DFT results

hybrid DFT (HSE06) run on BaTe [P-3m1] finished: calculated band gap = 2.16 eV
r²SCAN+rVV10 run on AgAlSn2S4 [P21/c] finished: magnetic moment = 0.00 μB/atom
DFT (r2SCAN) run on Li2MgSiTe2Se2 [Pc] finished: bulk modulus = 30 GPa
DD-RSH-CAM with spin-orbit coupling run on CsSnF3 (cesium trifluorostannate) [R3m] finished: calculated excess of the least direct gap over the band gap by DD-RSH-CAM = 0.00 eV
r²SCAN+rVV10 run on Rb4Tl2PbHg8CdS16 [F222] finished: shear modulus = 12 GPa, Young's modulus = 31 GPa
r²SCAN+rVV10 run on BaSb2Te4 [Pnma] finished: volume = 35.3 Å³/atom
DFT (r2SCAN) run on Zr11N15 [C2/m] finished: formation energy = -1.70 eV/atom
hybrid DFT (HSE06) run on AlRuO4 [P21/c] finished: calculated band gap = 1.76 eV
DFT (r2SCAN) run on Ta4Ni17Te4 [P4mm] finished: density = 10.28 g/cm³, energy above competing phases = 13 meV/atom, cohesive energy = 5.07 eV/atom, states at Fermi level = 0.45 per eV per atom
hybrid DFT (HSE06) run on LaAlTeO6 [P-31c] finished: calculated band gap = 5.78 eV
hybrid DFT (HSE06) run on Tl2In32Se15S31 [Pm] finished: calculated band gap = 1.09 eV
hybrid DFT (HSE06) run on SrHPO4 (strontium monohydrogen phosphate) [P212121] finished: least vertical distance from the electrons' band to the next, near its edge, in HSE06, up to 5 eV = 1.69 eV
DFT (r2SCAN) run on LaAl(BO3)2 [R-3] finished: formation energy = -3.15 eV/atom
DFT (r2SCAN) run on Rb3AlO3 [P-1], (100) surface finished: ionization potential = 2.19 eV
DFT (r2SCAN) run on MgB10N10 [P3m1] finished: density = 3.47 g/cm³, cohesive energy = 6.45 eV/atom
DFT (r2SCAN) run on Re3CoB3 [Cmcm] finished: magnetic moment = 0.00 μB/atom